Simulation summary

With r2SCAN, we obtain for Ba6Gd2Mo3O18 in R-3, no. 148 (remark: the magnetic order is undecided) a largest atomic moment of 6.80 μB, a magnetisation of 0.38 T and a lead of parallel spins over the best other order of 0.0 meV per magnetic atom.
With PBEsol, we obtain for Fe5Co4Al in P4/mmm, no. 123 a mean spin polarisation of a current that phonons alone scatter of 77 %, a largest spin polarisation along any direction of a current that phonons alone scatter of 98 %, a size of the mean spin polarisation of a current that phonons alone scatter of 77 % and a phonon-limited resistivity at 300 K along the best direction of 5.15 μΩ cm.